PBE0-D3(BJ)//ωB97X-D3(BJ) predicts that an intermediate of the gas-phase ligand exchange Cu(dmap)2 + SiH2I2 → Cu(dmap)I + SiH2IOCH(CH2N(CH3)2)(CH3) (doublet, with both the old and the new bonds; dmap: 1-dimethylamino-2-propoxide) (remark: not checked against measurements) has a H − H(separated reactants) at 298 K of -75.1 kJ/mol.
r2SCAN-D4//ωB97X-D3(BJ) predicts that an intermediate of the gas-phase ligand exchange Rh(acac)(cod) + AlH(CH3)2 → RhH(cod) + Al(acac)(CH3)2 (singlet, with both the old and the new bonds; acac: acetylacetonate, cod: 1,5-cyclooctadiene) (remark: not checked against measurements) has a H − H(separated reactants) at 298 K of -144.4 kJ/mol.
r2SCAN-D4//ωB97X-D3(BJ) predicts that the reactant complex of the gas-phase protolysis Ta(NH2)2Cl3 + NH3 → Ta(NH2)3Cl2 + HCl (singlet) (remark: not checked against measurements) has a H − H(separated reactants) at 298 K of -96.2 kJ/mol.
ωB97M-V//ωB97X-D3(BJ) gives the reactant complex of the gas-phase protolysis Ru(Me-amd)2(CO)2 + (CH3)2NNH2 → Ru(CH3N(CH3)NH)(Me-amd)(CO)2 + HMe-amd (singlet; HMe-amd: N,N'-dimethylacetamidine, Me-amd: N,N'-dimethylacetamidinate) (remark: not checked against measurements) a H − H(separated reactants) at 298 K of -29.7 kJ/mol.
PW6B95-D3(BJ)//ωB97X-D3(BJ) gives the product complex (PC) for TaH3(CH3O)2 + H2 → TaH4(CH3O) + CH3OH (protolysis, gas phase) (S = 0) (remark: not checked against measurements) a H − H(separated reactants) at 298 K of 119.4 kJ/mol.
PBE0-D3(BJ)//ωB97X-D3(BJ) gives the reactant complex of the gas-phase insertion MoH2(EtCp)2 + SiF2 → MoH(SiHF2)(EtCp)2 (S = 0) (remark: not checked against measurements) a H − H(separated reactants) at 298 K of -66.4 kJ/mol.
r2SCAN-D4//ωB97X-D3(BJ) gives the product complex for the gas-phase ligand-exchange reaction SiF2(CH2CH3)2 + Zn(C2H5)2 → SiF(CH2CH3)3 + Zn(C2H5)F (S = 0) (remark: not checked against measurements) a H − H(separated reactants) at 298 K of 0.2 kJ/mol.
PBE0-D3(BJ)//ωB97X-D3(BJ) gives the encounter complex for gas-phase conversion of Nb(CH3)3Cl2 and Zn(C2H5)2 into Nb(C2H5)(CH3)3Cl and Zn(C2H5)Cl by ligand exchange (S = 0) (remark: not checked against measurements) a H − H(separated reactants) at 298 K of -20.6 kJ/mol.